Computed values

optB88-vdW//rev-vdW-DF2 run on CCHCHCCHCHC* + O* → CCHCHCCHCC* + OH* step on the (211) surface of Rh (remark: the same calculation in rev-vdW-DF2 missed its lab check) finished: activation barrier with respect to the separately adsorbed reactants = 1.45 eV
r²SCAN+rVV10 run on Si(100)-(2×1), with one H on each dimer atom, band of the antisymmetric C-H stretch of CH3 bonded to N (the lower in wavenumber of 2 such; 5 modes per cell) at the reacting site after the step Si-H* + Hf(NEtMe)4 → Si-Hf(NEtMe)3* + HNEtMe, 1.2 nm² cell (remark: the product may have lower forms) finished: lowest harmonic frequency in the band = 2986 1/cm, harmonic wavenumber of the highest mode in the band = 3022 1/cm
LAK run on Re2P in Pnma, r2SCAN structure, axes b < a < c finished: G/A (ballistic) across (111) = 0.560 ×10¹⁵ S/m²
HSE06 on r²SCAN geometries run on amorphous In-Ga-Zn oxide (In:Ga:Zn = 1:3:6), Ga atom (bonded to 4 O; 3.57 Å from the defect) at an O vacancy holding one H (charge +1; as H on metal; the missing O was bonded to 1 In, 1 Ga and 2 Zn; nearest metals Ga at 1.9 Å, Zn at 2.0 Å, Zn at 2.4 Å, In at 2.8 Å and Zn at 3.6 Å) (remark: such values missed their lab check; a learned potential made the glass) finished: ⁷¹Ga quadrupolar coupling constant C_Q = 23.8 MHz
a collision-limit estimate on r²SCAN-D4//PBE0-D3(BJ) run on gas-phase reaction GaMe2(vinyl) → GaMe2 + vinyl (remark: not checked against measurements) finished: common logarithm of an upper bound on the high-pressure-limit rate constant in s⁻¹ at 200 °C = -17.4, common logarithm of an upper bound on the high-pressure-limit rate constant in s⁻¹ at 300 °C = -11.1, common logarithm of an upper bound on the high-pressure-limit rate constant in s⁻¹ at 400 °C = -6.6
r²SCAN+rVV10//rev-vdW-DF2 run on the reaction CH3CHCH* → CH3CCH* + H* on Al-terminated Al3Ta(110) (remark: the same calculation in rev-vdW-DF2 missed its lab check) finished: Ea from the adsorbed reactant = 1.12 eV
r²SCAN+rVV10 run on rock salt AlN with Zn on 16.7% of the cation sites and Hf on 16.7% of the cation sites, stress-free, one quasi-random Al32Zn8Hf8N48 cell (remark: not checked against measurements) finished: a = 4.198 angstrom
r2SCAN run on tetragonal (P42/nmc) ZrO2 with uncompensated vacancies on 6.25% of the O sites, stress-free, Zr32O60 cell (remark: the same calculation in r2SCAN+rVV10 missed its lab check) finished: energy relative to the polar orthorhombic Pca2_1 phase = 8.3 meV per formula unit
RPBE ΔSCF on r²SCAN+rVV10 geometries run on bare CoSi2(111) slab whose topmost trilayer is Si–Co–Si, C atom (bonded to 2 C and N) of intact adsorbed aniline, surface coverage 0.91 nm⁻² (remark: not checked against measurements) finished: core-level C 1s binding-energy shift (relative to C bonded to N and 2 C in gaseous aniline, after adding the adsorbate-free surface's work function) = -0.44 eV
r2SCAN run on fluorine interstitial defect in amorphous In-Ga-Zn oxide of metal composition In:Ga:Zn = 2:2:1, fluoride when the charge is -1, with F bonds of 2.19 Å to In, 2.21 Å to Ga and 2.21 Å to a second In, Fermi level at the CB minimum, μ_F taken from ½F2 (remark: a learned potential made the glass; not checked against measurements; one site in one model) finished: ΔEf (charge -1) = -3.06 eV
HSE06-D3(BJ)//r²SCAN+rVV10 run on low-cristobalite SiO2(101) carrying 4.9 single silanol (≡Si–OH) sites per nm², etch step (*O)3Ge(OH) + HCl(g) → (*O)3GeCl + H2O(g) (HCl replacing OH; Ge in place of the reacting Si atom), lateral cell size: 1.63 nm² (remark: not checked against measurements) finished: adsorption energy E_ads before reaction (negative = exothermic) = -0.40 eV, energy of reaction for infinitely separated reactants and products = -0.19 eV, ΔE on going from isolated reactants to isolated products at the preferred site among those tested = -0.28 eV, reaction energy before product desorption (relative to isolated reactants) = -0.54 eV, desorption energy E_des of the volatile product = 0.36 eV
PBEsol + a wind-force scattering model run on Ru in P63/mmc, jump of one solute Ge atom into a neighboring Ru vacancy, 2.7 Å jump with fractional vector 1, 1, 0 (remark: the same calculation in r2SCAN missed its lab check; its sign is often wrong in transition metals) finished: electron-wind parameter K = ρZ_wind for I ∥ jump vector, counted negative when the wind drives the atom along the electron flow = 85 μΩ·cm
ωB97M-V/SMD//B3LYP-D4 with no outer waters run on aqueous conversion of [WO3F(OH)]²⁻ (distorted trigonal bipyramidal, singlet) to [WO2F(OH)3]²⁻ (octahedral, singlet), balanced with H2O(l) (remark: not checked against measurements) finished: ΔG° at 25 °C = 13.7 kJ/mol
HSE06 run on In dangling bond with two P and one O back bonds near the interface between Al2O3 and In-terminated InP(001), 0.5 Å into the InP from interface 1, the upper cation-terminated (001) face of InP against Al2O3, total charge +1, reaction: In-H + H in a bond of the channel → bare In + H2 (remark: one path at one site in one model; the bonds that change differ from those named; an end point may not be fully relaxed; not checked against measurements) finished: activation energy of the forward reaction = 1.32 eV, reverse barrier = 1.18 eV, reaction energy = 0.14 eV
BEEF-vdW on rev-vdW-DF2 geometries run on unmodified ZrO2(-111) in the monoclinic phase, ordered monolayer of the alcohol C18H38O (R-OH → RO* + H*, R = octadecyl, H* on a surface anion) (remark: this kind of calculation missed its lab check; at one density or more, protons moved, so the layer isn't quite the equation's product) finished: coverage Γ with the lowest energy per adsorbed molecule (2.25 or 4.51) = 2.25 molecules/nm²
CCSD(T)//ωB97X-D3(BJ) run on gas-phase ion-pair formation e⁻ + 4-NCC6H4NH2 → C7H5N2⁺ (SMILES N#Cc1ccc([NH])cc1) + H⁻ + e⁻, parent molecule: 4-aminobenzonitrile (remark: not checked against measurements) finished: reaction threshold energy from thermochemistry at 0 K = 11.77 eV